When BiSb6As (space group R3m) is calculated with SCAN, the volume is 30.1 Å3/atom.
We ran DFT (PBEsol) on ordered MgSe0.5S0.5 (space group Fmm2) and found that its modulus of rigidity (Hill average) is 8.28 GPa, its E_VRH is 23.18 GPa, its mixing energy relative to MgSe and MgS in the I-43m structure is 2.238 meV/atom, its Voigt-Reuss-Hill Poisson ratio ν_VRH is 0.399, its polycrystalline P-wave velocity is 4.765 km/s and its transverse acoustic velocity vT in polycrystalline form is 1.955 km/s.
When PtNi2Te3Se2S (space group P1) is calculated with r2SCAN+rVV10, the density of states within about 0.4 eV of the Fermi energy is 0.428 states/eV per atom and the mixing energy relative to PtNi2Te3Se3 and PtNi2Te3S3 in the R3 structure is 1.267 meV/atom.
When MoFe2Pt3 (space group P4/mmm) is calculated with MS-B86bl, the net magnetic moment μ is 1.14 Bohr magnetons per atom.
We ran hybrid DFT (HSE06) on the (010) face of ordered PbS0.4Se0.2Te0.4 (space group C2/m) (t_film = 8.7 Å) and found that its ionization potential is 5.00 eV.
We ran HSE12s on the (100) surface of Ta4AlSi (space group I422) (12.4 Å film) and found that its density of states within about 0.2 eV of the Fermi energy is 0.548 states/eV per atom.
We ran DFT (PBEsol) on Ga substituting for Si (next to 8 Fe and 2 Si) in Fe5Si3 (space group I4/mcm) (1 in 12) and found that its a is 8.771 Å, its unit-cell edge length c is 4.563 Å, its mean dopant–neighbour distance over the 10 closest atoms is 2.388 Å and its per-atom volume change ΔV/V0 is 0.916 %.
When a neutral F vacancy (next to 1 Li) in Li2CaHfF8 (space group I-4) (24-atom cell) is calculated with hybrid DFT (HSE06), the maximum displacement of a host atom from its unrelaxed position is 0.098 Å.
We ran DFT (r2SCAN) on the (010) face of Hf2ZrRhAu2Al3 (space group Amm2) (t_film = 5.8 Å) and found that its γ_surf is 2.10 J m-2.
We ran hybrid DFT (HSE06) on ordered Mg0.375Zn0.625O (space group Pm) (remark: doubtful: it includes the strain energy of another functional's geometry) and found that its mixing energy relative to ZnO and MgO in the R3m structure is -8.038 meV/atom.
We ran DFT (r2SCAN) on Ag2ZnSiO4 (space group Pc) and found that its formation energy is -1.63 eV/atom.
When Mn7As4 (space group P-6m2) is calculated with DFT (PBEsol), the density of states within about 0.4 eV of the Fermi energy is 0.767 states/eV per atom, the spin polarisation near the Fermi level is -24.62 % and the maximum local spin moment is 3.537 μ_B.
We ran r2SCAN+rVV10 on HfTiSe2Te2 (space group Cm) (remark: doubtful: it includes the strain energy of another functional's geometry) and found that its formation energy is -1.16 eV/atom.
We ran hybrid DFT (HSE06) on the (100) face of Rb2PBr5 (space group I4mm) (t_film = 15.4 Å) and found that its theoretical band gap is 3.29 eV.
We ran DFT (r2SCAN) on Cd3TeSe2 (space group C2) and found that its theoretical band gap is 0.59 eV.
When the (11-20) face of Pb2Cd2SnSe5 (space group R-3m) (t_film = 4.2 Å) is calculated with DFT (PBEsol), the theoretical minimum direct band gap is 1.433 eV.
We ran MACE-MPA-0+D3(BJ) (machine-learned potential) on Al3In9P2Sb10 (space group Cm) and found that its polycrystalline P-wave velocity is 3.818 km/s, its transverse acoustic velocity vT in polycrystalline form is 1.913 km/s and its θD from the mean sound velocity is 202.6 K.
When the (001) face of Sr2Pd2In3 (space group C2/m) (t_film = 13.9 Å) is calculated with hybrid DFT (HSE06), the theoretical band gap is 0.00 eV.
When a Be substitutional on O (Be(O)) in O1-NiO2 (space group P-3m1) (1 of 18 replaced) is calculated with HSE06+D3, the theoretical widest band gap in the vicinity of the Fermi level is 1.789 eV, the theoretical HOMO-LUMO energy gap ΔEHL is 1.789 eV, the M_tot per cell is 2 μ_B and the maximum local spin moment is 0.725 μ_B.
When Pd3Au2AgSn6 (space group C2/m) is calculated with DFT (r2SCAN), the a is 13.40 Å, the lattice parameter b is 4.187 Å and the unit-cell edge length c is 9.183 Å.
When CuGaBr4 (space group I-4) is calculated with DFT (PBEsol), the formation energy is -0.79 eV/atom.
When MnRhP (space group P31m) is calculated with hybrid DFT (HSE06), the density of states within about 0.4 eV of the Fermi energy is 0.356 states/eV per atom, the spin polarisation near the Fermi level is -18.79 % and the maximum local spin moment is 3.892 μ_B.
When the (10-10) face of Mg4Au3In (space group R-3m) (t_film = 6.8 Å) is calculated with DFT (r2SCAN) (remark: doubtful: the cells may differ in a second way, such as a distortion that only some of them made, so their differences needn't come from the stated change), the E_vac − EF is 3.90 eV.
We ran DFT (r2SCAN) on the (001) face of SrNi2In2 (space group C2/m) (t_film = 9.6 Å) and found that its γ_surf is 1.07 J m-2.
We ran HSE12s on the (010) surface of imiterite (Ag2HgS2) (space group P21/c) (3.9 Å film) and found that its ionization potential is 5.87 eV.
We ran r2SCAN+D3(BJ) on a neutral missing C atom (v(C)) (site 2 of 2) in GeC (space group P2/m) (Ge-rich limit, 32-atom supercell) (remark: doubtful) and found that its defect formation energy is 3.08 eV.
We ran DFT (r2SCAN) on the (101) face of Sc2NbSi2 (space group P4/mbm) (t_film = 13.0 Å) and found that its γ_surf is 2.03 J m-2.
We ran SevenNet-0 (machine-learned potential) on Ti3GaN (space group R-3m) and found that its volume is 13.8 Å3/atom.
When a sheet of kermesite (Sb2OS2) (space group P-1) (2 layers) is calculated with rev-vdW-DF2, the electron affinity is 3.95 eV.
When an Al substitutional on Mo (Al(Mo)) in a sheet of NbMoS4 (with 25% aluminum and +4% equibiaxial strain in the sheet plane) is calculated with rev-vdW-DF2, the E_vac − EF is 6.18 eV.
When CuTa2O6 (space group Imm2) is calculated with SevenNet-l3i5+D3(BJ) (machine-learned potential) (remark: without LO-TO splitting), the highest-frequency Γ mode without LO–TO splitting is 905 cm⁻¹.
When Ba4As2S (space group Fd-3m) is calculated with SCAN0, the theoretical band gap is 2.23 eV.